Calculated properties

NiCuZn2Se4 (I-42m)
functional: PET-OMat-S (machine-learned potential)
atomic volume: 21.8 Å^3/atom

AgF6Hf (I4/mmm)
functional: PET-OMAD-S (machine-learned potential)
atomic volume: 18.4 Å^3/atom